DFT results

According to HISS, Ir5TiP (P4/mmm, no. 123) (remark: without LO-TO splitting) has a top zone-centre optical mode of 388 1/cm.